Calculated properties

[r²SCAN on r²SCAN+rVV10 geometries] (0001) surface of AlN with three fluorine atoms for every four outermost aluminum atoms, surface Al atom (bonded to 3 N and F; 1.8 Å below the adsorbate-free surface's top heavy atom) beside intact adsorbed WF6, at a coverage of 1.00/nm² (remark: the slab has an unscreened polarization field; a bond of the surface opens): Bader charge of Al (ground state) = 2.43 e, Bader charge of Al (with the core hole, counting its charge) = 2.69 e
[CCSD(T)//ωB97X-D3(BJ)] gaseous TaFCl4, name: tetrachlorofluorotantalum (remark: not checked against measurements): vertical ionization energy = 11.55 eV, adiabatic ionization energy = 10.55 eV, vertical electron affinity = 1.84 eV, adiabatic electron affinity = 2.51 eV, anion vertical detachment energy = 2.81 eV
[r²SCAN+rVV10] (0001)-oriented wurtzite-type Al0.86Sc0.14N between Ti(0001) electrodes at zero bias, hcp titanium contacts strained to fit a film 8 cation layers thick, ordered alloy with the less common cation in zigzag chains, single polarization domain (remark: not checked against measurements): lower principal strain of the electrode to fit the film (positive if tensile) = -4.7 %, higher principal strain of the electrode to fit the film (positive if tensile) = -4.4 %
[DD-PBE0 on HSE06 geometries] 4H-SiC, scandium at the silicon position paired with a native carbon interstitial, 4H polytype, charge -2, spin 1/2, on the quasi-cubic site of Si, about Cs symmetry, nucleus: Si with 5 C at 1.86 to 1.94 Å, 1.86 Å from the atom with the most spin: net spin on the atom (in its Voronoi cell) = 0.016 electrons
[r²SCAN with half a core hole] amorphous In2O3, O atom (neighbours In at 2.07 Å (which has 5 O), In at 2.08 Å (5 O), In at 2.22 Å (6 O)), defect-free, quenched sample 7, 1 eV broadening, energy scale calibrated to ZnO's measured peak (remark: such values missed their lab check; a learned potential made the glass): onset of the O K-edge absorption (where the cross-section reaches 0.25 Mb) = 530.90 eV, centroid of the O K-edge absorption (over 528 to 548 eV) = 538.15 eV, peak energy of the O K-edge absorption (1st of 2 peaks) = 533.2 eV, peak energy of the O K-edge absorption (2nd of 2 peaks) = 537.1 eV
[r²SCAN + Landauer transport] Sc at the Σ9 (221)[1-10] symmetric tilt grain boundary in bcc Mo, substituting for Mo, 3.36 solute atoms per nm² (remark: this method missed its lab check on pure metals' clean boundaries; may not be converged): specific resistance added to the clean boundary's = 0.147 fΩ m², specific resistance = 1.04 fΩ m², mean electron reflection probability = 55.5 %, Landauer conductance per area = 0.5329 ×10¹⁵ S/m²
[rev-vdW-DF2//r²SCAN+rVV10] silicon (100)-(2×1) with a single chlorine on each dimer atom, etch step (*Si)SiCl3 + *Si-Cl → *Si-*Si + SiCl4(g), where the two that stay were already bonded before the step (SiCl4 leaving, with a neighbour's Cl; once the site has reacted with 2 Cl2; Ge in place of one of the site's Si neighbours), 1.18 nm² surface cell (remark: not checked against measurements; includes the strain of a crowded layer; the atom is taken from another neighbour than the equation's): reaction energy (to the separated products, at the best site found) = -1.46 eV
[r²SCAN] non-crystalline Ga-Zn oxide of metal composition Ga:Zn = 1:1, O atom (bonded to 1 Ga and 3 Zn at 1.85 to 2.16 Å), undefected host, quenched structure no. 8 (remark: such values missed their lab check; a learned potential made the glass): quadrupole coupling C_Q of ¹⁷O = 2.75 MHz, field-gradient asymmetry η = 0.38
[HSE] ordered Hf0.5Zr0.5O2 (space group Pc), fluorine at the oxygen position paired with scandium at the hafnium position, polar orthorhombic phase, Hf and Zr in alternate (001) planes, charge -1, spin 1/2, on the O site with 2 Hf and 1 Zr at a mean 2.11 Å, about C1 symmetry, nucleus: Zr with 7 O at 2.02 to 2.30 Å, 3.52 Å from the atom with the most spin (remark: hardly checked against measurements for such a metal; the orbital term is left out, and may be large; the isotropic part lacks core polarization): axial ⁹¹Zr hyperfine coupling b (A∥ = a + 2b) = 0.54 MHz
[ωB97M-V//ωB97X-D3(BJ)] gas-phase dissociation ScCl3(thf)⁻ → ScCl2(thf)⁻ (as loosely held pieces) + Cl, thf: tetrahydrofuran (remark: not checked against measurements; spin-contaminated): dissociation energy at 0 K = 5.61 eV
[r²SCAN+rVV10//rev-vdW-DF2] BiRh(O2CCF3)4 in the solid state, molecular crystal, orthorhombic Pna2_1, primitive cell with 4 formula units (remark: the same calculation in rev-vdW-DF2 missed its lab check on differences between like compounds): static sublimation energy (no vibrations) = 178.5 kJ/mol, sublimation enthalpy at 298 K (estimated as the static energy minus 2RT) = 173.5 kJ/mol
[r²SCAN on HSE06 geometries] wurtzite ZnO (space group P63mc), iridium at the zinc position, charge 0, spin 3/2, about C3v symmetry, nucleus: O with 4 Zn at 1.97 to 1.98 Å, 3.31 Å from the atom with the most spin (remark: in a test radical the isotropic part was over 25% off the all-electron value): isotropic ¹⁷O hyperfine coupling a = -1.87 MHz, axial ¹⁷O hyperfine coupling b (A∥ = a + 2b) = -0.45 MHz
[rev-vdW-DF2] solid Fe(C5H4Me)2, molecular crystal, SG P21/c, 4 f.u./primitive cell: lowest optical phonon wavenumber at Γ = 29 cm-1
[B3LYP-D4/C-PCM] splitting of Si(CH3)(OH)2–CH3 (a cluster mimicking low-k organosilica) at the Si–C bond by OH⁻ under aqueous conditions, associative attack at 1 molar etchant, with 3 more water molecules included explicitly (remark: this method missed its lab check; B3LYP-D4 and ωB97M-V disagree, so the saddle may be misplaced): Gibbs energy rise at 25 °C (between the two points that set ωB97M-V's barrier) = 167.0 kJ/mol
[ωB97M-V//r²SCAN+rVV10] otherwise clean (10-10)-oriented GaN surface, reaction H2O(g) + H* → OH* + H2(g) (exchange with a surface group; the molecule's H atom bonds to the surface group's H atom, and the rest of the molecule stays on the surface) at a surface Ga atom, 1.32 nm² surface cell (remark: not checked against measurements): reaction energy (from the separated reactants to the separated products) = -0.50 eV
[r²SCAN] planar-constrained hexagonal h-Al0.75Sc0.25N with 8.33% of the cations replaced by Mg and 8.33% by Zr, 0 GPa, Al28Sc12Zr4Mg4N48 quasirandom supercell, single configuration (remark: not checked against measurements): lattice constant a = 3.462 Å, lattice constant c = 4.341 Å
[ωB97X-D3(BJ)] gaseous Ru(CO)3(NCMe)⁻, doublet, rearranged, anion of: (acetonitrile)tricarbonylruthenium: Hirshfeld charge on the Ru atom = 0.13 e, Hirshfeld spin population on the Ru atom = 0.27
[PBEsol ΔSCF on r²SCAN+rVV10 geometries] hydroxylated monoclinic ZrO2(-111), with 4.5 bridging OH per nm², Si atom (bonded to 3 H and Si) of intact adsorbed Si2H6, coverage 0.75 per nm² (remark: not checked against measurements; a bond of the surface opens): core-level Si 2p3/2 binding-energy shift (relative to Si bonded to 3 H and Si in gaseous Si2H6) = -2.35 eV
[GGA-PBEsol] single W adatom on the Ta_0.75Ti_0.25 top layer of Ta(110) (remark: not checked against measurements; the added element's arrangement is assumed): hopping diffusion barrier in the easiest direction = 0.851 eV
[B3LYP-D4/C-PCM] acidic hydrolysis of the Si-Si bond of SiH2(OH)-SiH3 (Si cluster model) by H3O⁺(aq), explicit solvation by 3 extra waters, 1 molar etchant, direct channel, not via an adduct (remark: this method missed its lab check; probably too high, as the hydronium must stay beside the bond): Gibbs energy rise at 25 °C (between the two points that set ωB97M-V's barrier) = 161.7 kJ/mol
[B2GP-PLYP-D3(BJ)//ωB97X-D3(BJ)] gas-phase dissociative ionization e⁻ + Ni(dmae)2 → Ni(dmae) + dmae⁺ (rearranged) + 2 e⁻, dmae: 2-dimethylaminoethoxo (remark: not checked against measurements; spin-contaminated; an electronic state is unsure): thermochemical threshold energy at 0 K = 9.88 eV
[r²SCAN+rVV10//rev-vdW-DF2] reaction 13 Al(CH3)3(g) + 5/2 [NiCl2]2(g) → Ni5Al3(s) + 10 Al(CH3)2Cl(g) + 19 CH3(g) (remark: this method missed its lab check, putting depositions too far uphill): electronic reaction energy = 11.48 eV, reaction free energy with each gas at 1 bar (200 °C) = 1.97 eV, reaction free energy with each gas at 1 bar (300 °C) = 0.30 eV, reaction free energy with each gas at 1 bar (400 °C) = -1.34 eV
[r²SCAN] amorphous In-Ga-Zn oxide (In:Ga:Zn = 1:4:1), O atom (bonded to 2 Ga and 1 Zn; 3.25 Å from the defect) at an O vacancy (charge +2; the missing O was bonded to 3 Ga; nearest metals Ga at 1.7 Å, Ga at 2.3 Å, Ga at 2.3 Å, Ga at 3.4 Å and Ga at 3.6 Å) (remark: not checked against measurements; a learned potential made the glass; without the cell's charged background, about 0.2 eV higher per unit of positive charge; with the core hole its sign may differ): initial-state O 1s binding-energy shift (relative to its element's mean in the defect-free film) = -0.33 eV, initial-state O 1s binding-energy shift (relative to the same atom without the defect) = 0.18 eV
[r²SCAN on r²SCAN+rVV10 geometries] bare Rh(111), Cl atom (bonded to W; one of 2 alike) of intact adsorbed WCl6, coverage 1.01 per nm² (remark: at best metastable, as a reacted form is lower; a charge-transfer final state, so the main line may lie higher): Bader charge of Cl (with the core hole, counting its charge) = 0.03 e, adsorbate's gain of Bader electrons with the core hole (which overstates the charge transfer) = 0.91
[ωB97M-V/C-PCM//B3LYP-D4] breaking of the silicon–silicon bond in SiH(SiH3)(OH)-SiH3 (a molecular model of silicon) by the F⁻ anion with the NH4⁺ cation in water, 3 more waters included explicitly, 1 mol dm⁻³ etchant with its components already associated, proceeds associatively (remark: this method missed its lab check): Gibbs energy barrier at 25 °C (largest rise from the reactants or any minimum reached first) = 56.6 kJ/mol, log10 of the Eyring rate per bond in s⁻¹ (25 °C, 1 mol/L of preassociated etchant) = 2.9
[r²SCAN+rVV10] (0001) surface of β-Si3N4 bearing 6.0 NH2 and 6.0 NH per square nanometer, band of the N-H stretch of hydrogen-bonded NH2 bonded to Hf and Si (the higher in wavenumber of 2 such; one mode per cell) at the reacting site before the step N-HfCl2(NH2)* + NH3 → N-HfCl(NH2)2* + HCl (earlier: HfCl4 binds at N-H and loses Cl as HCl, then NH3 replaces the grafted group's Cl with NH2, releasing HCl), cell area 1.5 nm² (remark: not checked against measurements): infrared intensity (per cell, field normal to the surface) = 34 km/mol
[HSE06 on r²SCAN geometries] amorphous multicomponent oxide with In, Ga and Zn cations in a mole ratio of 1:3:2, Ga atom (bonded to 4 O; 3.58 Å from the defect) at an O vacancy (charge +2; the missing O was bonded to 2 Ga; nearest metals Ga at 1.6 Å, Ga at 2.7 Å, Zn at 2.8 Å, Ga at 3.1 Å and In at 3.5 Å) (remark: such values missed their lab check; a learned potential made the glass; includes a lasting rearrangement of the glass): quadrupole coupling C_Q of ⁷¹Ga = 25.1 MHz
[RPBE on r²SCAN geometries] bare Ru(10-10), recoil ejection of Ru from the surface, kick along the outward normal to the Ru atom, which has 8 Ru-Ru bonds to the surface and is outermost, 0.92 nm² cell at 0 K (remark: the same calculation in r2SCAN missed its lab check on differences between elements' cohesive energies): frozen-atom removal energy (to take neutral Ru far away with every atom frozen) = 7.13 eV
[r²SCAN with a full core hole] non-crystalline Ga-Zn oxide of metal composition Ga:Zn = 1:5, O atom (neighbours Zn at 1.92 Å (which has 4 O), Zn at 1.92 Å (3 O), Zn at 1.99 Å (4 O), Zn at 2.08 Å (4 O)), non-defective cell, melt-quench realization 5, spectrum broadened by 1 eV, photon energies calibrated using the experimental ZnO peak (remark: such values missed their lab check; a learned potential made the glass): onset of the O K-edge absorption (where the cross-section reaches 0.25 Mb) = 532.18 eV, centroid of the O K-edge absorption (over 528 to 548 eV) = 538.59 eV, peak energy of the O K-edge absorption (the only peak) = 537.4 eV
[HSE06 on r²SCAN+rVV10 geometries] P21/c HfO2 with 6.25% of the cations replaced by Ca and 6.25% by W, 0 GPa, Hf28Ca2W2O64 quasirandom supercell, single configuration (remark: not checked against measurements): calculated band gap (counting any defect levels) = 3.8 eV
[DFT-LDA] TiO2:In,Ta (rutile, 1 In_Ti + 1 Ta_Ti in 16 f.u.), lowest-energy config. found, zero-stress cell, s.g. Cm, ideal-rutile axes a ≤ b, monodomain, const. strain, 0 K (remark: the same calculation in r2SCAN+rVV10 missed its lab check; the rutile cell can't hold a distortion that may lower it; functionals disagree on how polar it is; the cell is polar, so this may be a frozen ferroelectric's response; undoped rutile TiO2 comes out much too soft): permittivity between fields of ±1 MV/cm (along b) = 168, polarization induced by 1 MV/cm (along b, in the stiffer sense) = 14.55 μC/cm², energy density stored at 1 MV/cm (along b, in the stiffer sense) = 6.35 J/cm³, polarization induced by 1 MV/cm (along b, in the softer sense) = 14.96 μC/cm², energy density stored at 1 MV/cm (along b, in the softer sense) = 6.61 J/cm³
[r²SCAN] cubic Y2O3 (space group Ia-3), Pd migration by the interstitial mechanism, path: the lowest for long-range travel, charge 0 (remark: a rival form or path lies close; not checked against measurements): migration volume (positive if pressure raises the barrier) = -3.9 Å³, slope of the migration barrier with tensile biaxial strain in the (001) plane (minimum over orientations) = 24 meV/%, slope of the migration barrier with tensile biaxial strain in the (001) plane (maximum over orientations) = 55 meV/%, slope of the migration barrier with tensile strain under uniaxial stress along [110] (minimum over orientations) = -11 meV/%, slope of the migration barrier with tensile strain under uniaxial stress along [110] (maximum over orientations) = 36 meV/%